Compound; Symmetry; Case; Method; Remark; Result; observed
Cs2Pb2I5Br; Amm2; -; AM05; -; volume 47.5 Å³ per atom; -
Be2SnGeAs4; I-4; +2% biaxial strain in the (001) plane; GLLB-SC; -; calculated smallest direct gap 1.307 eV; -
SbTeO; I4/mmm; -; r2SCAN; -; "density 6.621 g/cm³; mean distance to the nearest neighbour 2.455 Å; lattice constant a 3.970 Å; lattice constant c 16.89 Å; mean distance from the Te site to its first shell of neighbours 2.739 Å"; -
Zn4CsP3; P4/mmm; +2.4% uniaxial deformation along [001]; PBEsol; -; "energy relative to the unstrained cell 1.649 meV/atom; uniaxial stress, positive in tension 1.244 GPa"; -
RbN3; P4/mmm; -; LDA; -; formation energy -0.37 eV per atom; RbN3 (I4/mcm): formation enthalpy = -0.42 kJ/mol (298 K)
WCsBr6; R-3m; biaxially strained by +4.5% in the (0001) plane, cell otherwise fixed; HSE06; without LO-TO splitting; highest zone-center phonon frequency 230 cm⁻¹; -
GaCu2Zr; Fm-3m; -1.5% uniaxial deformation along [111]; SevenNet-0 (machine-learned potential); -; "energy relative to the unstrained cell 0.018 meV/atom; uniaxial stress, positive in tension -0.070 GPa"; -
Mn3Si; Fm-3m; -; r2SCAN+rVV10; doubtful: the run may have ended in a false, metastable or unconverged electronic or spin state; net magnetic moment 0.75 μB per atom; -